Calculated properties

According to r2SCAN, AsU [P6$_{3}$/mmc, no. 194] (starting from the NiAs-type structure) (remark: doubtful: the cell isn't fully relaxed) has an energy per atom referenced to the Pm$\bar{3}$m structure of 61.58 meV/atom, an isotropic Poisson ratio (VRH) of 0.304, a longitudinal sound velocity v$_{l}$ (polycrystalline) of 2.973 km/s, a speed of sound (shear waves, polycrystal) of 1.576 km/s and a Θ$_{D}$ (elastic) of 176.5 K.
According to RPA@r²SCAN, Li$_{3}$N [Cmcm, no. 63] has an energy per atom referenced to the Pm$\bar{3}$m structure of -2.61 meV/atom.
According to PET-OMat-S (machine-learned potential), LaSb [P4/mmm, no. 123] has an energy per atom referenced to the Pm$\bar{3}$m structure of -52.94 meV/atom.
According to PET-OMAD-S (machine-learned potential), D022 Al$_{3}$Nb [I4/mmm, no. 139] has an energy per atom referenced to the Pm$\bar{3}$m structure of -167.4 meV/atom.
At the rSCAN level, D022 AlNi$_{3}$ (remark: doubtful: it includes the strain energy of another functional's geometry) shows an energy per atom referenced to the Pm$\bar{3}$m structure of 51.82 meV/atom.